First-principles data

At the r2SCAN meta-GGA level, a Si dangling bond (backed by two Si and one O) with P in place of the Si near the interface of Al2O3 on Si(001) (at a depth of 0.6 Å in Si, measured from interface 2 between its lower (001) face and Al2O3) (remark: one site in one model; not checked against measurements) shows a passivation reaction energy (negative if exothermic) exchanging atoms with black P and Si (Fermi level at mid-gap of Si) of -0.86 eV.
According to HISS, a Si dangling bond (backed by one Ge, one O and one Si) with P in place of the Si near the interface of HfO2/SiO2 on Si0.5Ge0.5(001) strained to Si (0.6 Å into the Si0.5Ge0.5 from interface 1, its upper (001) face against SiO2) (remark: one site in one model; not checked against measurements) has a passivation reaction energy (negative if exothermic) exchanging atoms with black P and Si (Fermi level at mid-gap of Si0.5Ge0.5) of -0.28 eV.